DFT results

compound, space group, case, functional, specific surface energy [J/m2]
olivine-type CaYGaO4(010), -, "top layer a half layer of Ca, then O", r²SCAN, 1.36
Ba2 Bi3(011), Immm, "top layer Bi, then Ba", r2SCAN+rVV10, 0.48
Ag2 N4 O8 Pd1(010), P21/c, "top layer Ag, then O (out of NO2), O, NO (out of NO2), N, O and Pd", r²SCAN, 0.30
Ni2 O5 Zn1(100), C2/m, "top layer Zn, then O", r²SCAN, 1.04
La3BiSe6, Cmc21, "(110) surface, ending in Se over La", r2SCAN+rVV10, 0.59
Ca1 Hf1 Pt2(001), P4/mmm, "top layer a half layer of Ca, then Pt", r²SCAN, 1.06
Ag2 Ge1 S1 Se2(110), Cmc21, "top layer SeS, then Ge", r2SCAN+rVV10, 0.40
NaCl-type CeN(110), -, "top layer a half layer of CeN, then CeN", r²SCAN, 1.32